DFT results

Calculations on the (20-21) SrPd5 surface (P6/mmm) with LDA yield a work function φ of 4.4 eV.
Calculations on the (10-1) Sr3AgSn3 surface (C2/m) with PBEsol yield a surface energy of 0.6 J m-2.
Calculations on K2CaPbO4 (P2/c) with r2SCAN+rVV10 yield a mean atomic volume of 16 Å³/atom.
Calculations on NdHf4N6 (Cmcm) with r2SCAN yield a mass density of 11.17 g/cm^3, an energy relative to the most stable decomposition products of -73 meV atom⁻¹ and a density of states at the Fermi level of 0.09 per eV per atom.